Calculated properties

We ran LAK on r²SCAN geometries on an O atom (bonded to 2 In and 2 Zn; 2.96 Å from the defect) at interstitial H (charge -1; as a hydroxyl; nearest metals Ga at 2.6 Å, Ga at 2.7 Å, Zn at 2.8 Å, In at 2.9 Å and In at 3.0 Å) in amorphous InGaZnO4 of low density (5.53 g/cm³) (remark: such values missed their lab check; a learned potential made the glass; metals trap two of the electrons, and in HSE06 such forms are almost never as stable as charge +1; includes a lasting rearrangement of the glass) and found that its ¹⁷O quadrupolar coupling constant C_Q is 2.27 MHz.